Within DD-PBE0 on HSE06 geometries, the complex formed by a Si-on-C antisite and a C-on-Si antisite in 4H-silicon carbide [#186] (4H polytype, charge +1, spin 1/2, on the hexagonal site of C and the quasi-cubic site of Si, about Cs symmetry, nucleus: Si with 4 C at 1.88 to 1.90 Å, 4.84 Å from the atom with the most spin, mean of 2 alike) is found to have a site spin magnetisation (Voronoi-cell integration) of 0.017 electrons. Ag on Zn's site in zinc-blende ZnSe [F-43m] (charge -1, atom: Se with 3 Zn at 2.40 Å and 1 Ag at 2.59 Å, 2.6 Å from the defect) was studied in r2SCAN, where its QTAIM atomic charge of Se in the ground state equals -0.76 e and its change in Se Bader charge relative to the perfect crystal equals 0.04 e. Within rev-vdW-DF2, Al(N(CH3)2)2(acac) adsorbed on Al-terminated NiAl(100) (acac: acetylacetonate) is found to have a zero-point energy change on adsorption (ΔZPE) of 0 eV, a net QTAIM charge on the adsorbate of -2.09 e, a Δφ on adsorption at 1.49 nm² per adsorbate of -0.53 eV and a highest adsorbate normal-mode frequency (harmonic approximation) of 3055 cm^-1. Within r2SCAN+rVV10, one He atom on free-standing monolayer 1H-MoSe2 with one Se vacancy in the upper face (in its physisorption well on the upper side) is found to have a computed Γ-point band gap (80-atom sheet supercell) of 1.18 eV. Within ωB97M-V/SMD//B3LYP-D4, the transition state in the aqueous cleavage of the Ge-Ge bond of GeH2(GeH3)-GeH3 (a cluster model of germanium) by water (no further explicit waters, etchant at 1 mol/L, direct path with no adduct; at this point: Ge-O forms, Ge-Ge breaks and H transfer) is found to have a Wiberg index of the scissile Ge–Ge bond to the leaving group of 0.36, a charge of the central Ge in Knizia's intrinsic atomic orbital scheme of 0.55 e, an IAO charge q(Ge) of the leaving atom of -0.25 e and a bond order (Wiberg) of the nascent Ge–O bond of 0.41. the reaction Rh(C2H4)2(acac)* → Rh(C2H4)2* + acac* on Rh(211) precovered with 7.9 NH per nm² (1.78 nm² cell, acac: acetylacetonate) was studied in harmonic transition-state theory on r2SCAN+rVV10//rev-vdW-DF2 (remark: the same calculation in rev-vdW-DF2 missed its lab check on clean surfaces' barriers; the slab's lower magnetic state isn't used; may be too fast, as any rise to the separated fragments isn't counted), where its log10(kf/s⁻¹) at 200 °C equals -7.1, its log10(kf/s⁻¹) at 300 °C equals -3.6, its log10(kf/s⁻¹) at 400 °C equals -1.1 and its common logarithm of the reaction probability per surface collision from the gas phase at 300 °C, layer blocking not included equals -8.6. gaseous InCl3(PMe3) (name: trichloro(trimethylphosphine)indium) was studied in binary-encounter-Bethe (BEB) theory on G0W0 levels//ωB97X-D3(BJ) (remark: this method missed its lab check), where its maximum total electron ionization cross section σ_max equals 27.2 Å². Al-doped CdTe (F-43m, 4.5×10²⁰ cm⁻³, 3.12% of Cd sites substituted) (periodic array of neutral dopants, at the undoped r2SCAN+rVV10 lattice, no spin-orbit coupling) was studied in r2SCAN (remark: not checked against measurements; the sampled k-points may miss some valleys), where its Fermi level position with respect to the conduction band edge (EF − Ec) equals 0.988 eV.